Simulation summary

DD-RSH-CAM run on luzonite-type Ga3AlAs4, vanadium incorporated on the Al sublattice, ordered phase of the alloy (remark: this method missed its lab check on levels) finished: ZPL for capture of a valence-band hole (initial charge state -1) = 1.25 eV, structural relaxation energy after a defect of charge -1 captures a hole = 0.21 eV, average phonon energy ⟨ħω⟩ for hole trapping at a defect of charge -1 = 23 meV, lower bound on the electron–phonon coupling strength (Huang–Rhys S) for hole capture at defect charge -1 = 9.2, classical energy barrier for hole capture by multiphonon emission at charge -1 = 1.29 eV, free-to-bound emission peak (radiative hole capture, initial q = -1) = 1.04 eV
harmonic transition-state theory on rev-vdW-DF2 run on reaction Cu(dmap)2* → Cu(dmap)* + dmap* on Al-terminated θ-CuAl2(001) precovered with 10.9 O per nm², 1.83 nm² cell, dmap: 1-dimethylamino-2-propoxide (remark: this method missed its lab check on clean surfaces' barriers; the layer has a lower arrangement that the search missed; the surface itself rearranges; the layer rearranges into a higher form than its reference, and a lower one may exist) finished: log10 γ (reaction probability per gas-phase collision with the surface, no blocking by the layer, 300 °C) = 0.0
optB88-vdW//rev-vdW-DF2 run on Ti(CH3)* → Ti* + CH3* on the Si/Ti-terminated (0001) surface of Ti5Si3 (remark: this method puts whole depositions too far uphill; the program warned about an electronic state) finished: energy change of the surface reaction, each species adsorbed on its own = -0.52 eV
r2SCAN run on Al on the Co site at the CSL interface between Si-terminated CoSi2(111) and Si-terminated 3C-SiC(111), area per solute 1.10 nm², supercell with 9:13 surface cells, rotation angle 13.9°, in-plane strains in SiC of 1.5% and 1.5% (remark: not checked against measurements; an idealized interface, with no sites tried inside the SiC) finished: energy of the solute at its most stable segregation site minus that on a substitutional site in bulk CoSi2 = -0.85 eV
r2SCAN molecular dynamics run on clean W(110) surface after addition of 7.1 H/nm², recoil ejection of WH from the surface, WH with its shared ligands kicked outward normal to the surface, its W bonded to 10 surface W and 2 surface H atoms, its H atoms making 2 bonds to surface W, W 1.07 Å under the uppermost atom, 0.85 nm², 0 K, one run at 11.43 eV recoil finished: net potential-energy increase ΔEp after 16.19 fs = 1.36 eV, net potential-energy increase ΔEp after 31.59 fs = 2.96 eV, net potential-energy increase ΔEp after 50.23 fs = 4.71 eV, net potential-energy increase ΔEp after 71.83 fs = 6.58 eV, net potential-energy increase ΔEp after 95.65 fs = 8.09 eV, net potential-energy increase ΔEp after 127.57 fs = 9.30 eV
r2SCAN ΔSCF on r2SCAN+rVV10 geometries run on bare Ta(110) surface, C atom (in C2H5; bonded to 3 H and C, and to Ta of the surface) of reacted GaEt3 (split into C2H5Ga (on Ta), C2H5 (on Ta), C2H4 (on Ta) and H (on Ta)), surface concentration Γ = 0.81 nm⁻² (remark: its lab check passed, but had no case like this; other products may be lower) finished: C 1s binding energy (referenced to the Fermi level, calibrated to one measured line) = 285.22 eV
DD-PBE0 on HSE06 geometries run on α-quartz SiO2 [P3221], S on O's site next to interstitial O, charge +1, spin 1/2, about C1 symmetry, nucleus: S with 1 O at 1.57 Å and 1 Si at 2.17 Å, part of the defect and with the most spin finished: Voronoi spin population of the atom = 0.711 electrons
r2SCAN molecular dynamics run on hydrogen-terminated silicon (100) in the 2×1 reconstruction (one H at each end of every dimer), one impact of a neutral 25 eV Kr atom, normal incidence aimed 1.92 Å from one Si and 0.14 Å from another, these lying 1.2 Å and 2.5 Å below the top respectively, slab at 0 K (remark: not checked against measurements; the slab is thin for this impact; not converged with the k-mesh; a longer run might end differently; one trajectory, not a mean) finished: relaxed krypton depth below the host's highest atom, negative above it, for the atom that stays = -3.2 Å, distance from the Kr that stays to the nearest H atom (after relaxing) = 3.37 Å, number of slab bonds broken and not re-formed between the remaining atoms after relaxation = 6, number of new slab bonds among the atoms that stay, after relaxing = 8